First-principles data

[PET-MAD-S 1.6 (machine-learned potential)] CrWO6 in Pmma, orthorhombic (remark: doubtful: it relaxed to a cell whose proportions differ from the given one's by over 8%): frequency of the highest optical mode at Γ in the computed cell = 1025 1/cm
[DFT-PBE] 1T-NiTe2 in P-3m1, trigonal, (10-10) slab, 13.3 Å thick: γ_surf = 0.42 J/m^2
[DFT-PBEsol] TiHfO4 in P2_1/m, monoclinic, (010) slab, 7.3 Å thick: VBM depth below vacuum = 7.40 eV
[PBE+D3(BJ)] ZrTe2 in P-3m1, trigonal, isolated sheet, thickness 1 layer: electronic DOS in a window of about ±0.2 eV centered on the Fermi energy = 0.339 states/eV per atom